Computed values

When MnPd7 [Cmmm] is calculated with PBEsol, the net moment is 0.60 μB per atom.

We ran AM05 on Ti6ZnBi2 [P-62m] (on the lattice of Zr6ZnBi2) and found that its calculated band gap is 0.00 eV.

We ran MACE-MPA-0 (machine-learned potential) on FeHf3 [P4/mmm] and found that its lowest optical phonon at the zone centre (negative if imaginary) is 68.56 cm⁻¹.

We ran GFN1-xTB (tight binding) on Pb4CdSe5 [I4/mmm] and found that its bulk modulus is 72 GPa.